Computed values

r2SCAN ΔSCF on r2SCAN+rVV10 geometries predicts that an O atom (in HOZn; bonded to H and Zn, and to Hf of the surface) of the adsorbed product of the step O-ZnEt* + H2O → O-Zn(OH)* + C2H6 (earlier: ZnEt2 binds at O-H and loses Et as C2H6) on hydroxylated m-HfO2(-111) with terminal and bridging OH coverages of 2.3 and 2.3 nm⁻² (coverage 0.76 per nm²) (remark: its lab check passed, but had no case like this; the product may have lower forms) has an O 1s BE (vs. E_vac of the adsorbate-free surface, one-point calibration to experiment) of 536.82 eV, a binding energy offset of the oxygen 1s photoemission peak from the substrate's own peak of 1.61 eV, an initial-state contribution to the O 1s core-level shift relative to the substrate peak of 0.51 eV and a final-state term of ΔE_B(O 1s) relative to the substrate peak of 1.10 eV. PBEsol ΔSCF on r2SCAN+rVV10 geometries gives a surface O atom (bonded to Zn, and to Cl of the adsorbate; accepting an H bond from O; 0.7 Å above the adsorbate-free surface's top heavy atom) beside reacted Cl2 (split into Cl (on Zn) and Cl (on O and Zn)) on hydroxylated wurtzite ZnO(0001) (5.6 bridging OH/nm²) (coverage 0.92 per nm²) (remark: its lab check passed, but had no case like this; the slab has an unscreened polarization field; the slab's own field lowers the top's lines by roughly 0.2 eV against the substrate's; other products may be lower; less sure, as electrons probably drifted into a level that the hole pulls down) an O 1s BE (vs. E_vac of the adsorbate-free surface, one-point calibration to experiment) of 534.63 eV and a binding energy offset of the oxygen 1s photoemission peak from the substrate's own peak of 1.11 eV. r2SCAN ΔSCF on r2SCAN+rVV10 geometries gives a surface O atom (bonded to 2 Al, and to In of the adsorbate; 0.1 Å above the adsorbate-free surface's top heavy atom) beside reacted InMe3 (split into C2H6In (on O) and CH3 (on Al)) on clean amorphous Al2O3 surface (coverage 0.90 per nm²) (remark: its lab check passed, but had no case like this; one small patch, and a learned potential made the glass; other products may be lower) an O 1s BE (vs. E_vac of the adsorbate-free surface, one-point calibration to experiment) of 535.99 eV, a binding energy offset of the oxygen 1s photoemission peak from the substrate's own peak of -0.88 eV, an initial-state contribution to the O 1s core-level shift relative to the substrate peak of -0.62 eV and a final-state term of ΔE_B(O 1s) relative to the substrate peak of -0.26 eV. r2SCAN ΔSCF on r2SCAN+rVV10 geometries gives a surface O atom (bonded to Si, and to Sn of the adsorbate; 0.3 Å below the adsorbate-free surface's top heavy atom) beside the adsorbed product of the step O-SnMe(NMe2)2* + O3 → O-Sn(NMe2)2(OOOMe)* (earlier: SnMe(NMe2)3 binds at O-H and loses NMe2 as HNMe2) on α-cristobalite SiO2(101) slab with single (Q3) silanols at a coverage of 4.9 nm⁻² (coverage 0.61 per nm²) (remark: its lab check passed, but had no case like this; the product may have lower forms) an O 1s BE (vs. E_vac of the adsorbate-free surface, one-point calibration to experiment) of 537.12 eV, a binding energy offset of the oxygen 1s photoemission peak from the substrate's own peak of -0.85 eV, an initial-state contribution to the O 1s core-level shift relative to the substrate peak of -0.21 eV and a final-state term of ΔE_B(O 1s) relative to the substrate peak of -0.64 eV.